DFT results

r2SCAN+D3(BJ)-ATM run on Mg2SiO4 [P-3m1, no. 164] finished: mean clamped-ion dielectric constant = 2.711, orientationally averaged refractive index in the long-wavelength limit = 1.646, birefringence n∥ − n⊥ relative to the optic axis = 0.025; vs experiment: Mg2SiO4 (forsterite, Pnma): size of the birefringence 0.035 (at 589 nm, gamma minus alpha); Mg2SiO4 (olivine): refractive index 1.651 (at 589 nm, mean index)
r2SCAN+D3(BJ) run on SrPdO3 [C2/m, no. 12], -1% (010) biaxial strain finished: mean clamped-ion dielectric constant = 5.463, orientationally averaged refractive index in the long-wavelength limit = 2.337
r2SCAN+D3(BJ) run on Ra4As3PH4 [R3m, no. 160] (remark: doubtful) finished: mean clamped-ion dielectric constant = 5.901, orientationally averaged refractive index in the long-wavelength limit = 2.429
GGA-PBEsol run on Cs2Na2OAt2 [I4/mmm, no. 139] (remark: doubtful) finished: mean clamped-ion dielectric constant = 3.782, orientationally averaged refractive index in the long-wavelength limit = 1.945
GGA-PBEsol run on ε-Bi2O3 finished: mean clamped-ion dielectric constant = 5.878, orientationally averaged refractive index in the long-wavelength limit = 2.425; vs experiment: Bi2O3 (P21/c): refractive index 2.45 (at 589 nm)
GGA-PBEsol run on SnGe3S8 [P1, no. 1] finished: mean clamped-ion dielectric constant = 6.363, orientationally averaged refractive index in the long-wavelength limit = 2.522
r²SCAN run on AlPTe3Se [P1, no. 1] (remark: doubtful) finished: mean clamped-ion dielectric constant = 8.399, orientationally averaged refractive index in the long-wavelength limit = 2.898
r²SCAN run on Li2AcAlTeSe2S [P1] finished: mean clamped-ion dielectric constant = 5.833, orientationally averaged refractive index in the long-wavelength limit = 2.415
r²SCAN run on Ba2Ag2S2Se [C2/m] finished: mean clamped-ion dielectric constant = 6.036, orientationally averaged refractive index in the long-wavelength limit = 2.457
DFT-LDA run on AlInN2 [P-4m2] (remark: doubtful) finished: mean clamped-ion dielectric constant = 6.371, orientationally averaged refractive index in the long-wavelength limit = 2.524
GGA-PBEsol run on CsRb3Pb4I12 [Pm, no. 6] finished: mean clamped-ion dielectric constant = 5.084, orientationally averaged refractive index in the long-wavelength limit = 2.255
GGA-PBEsol run on Cs2Rb2TlBr5 [C2, no. 5] finished: mean clamped-ion dielectric constant = 2.986, orientationally averaged refractive index in the long-wavelength limit = 1.728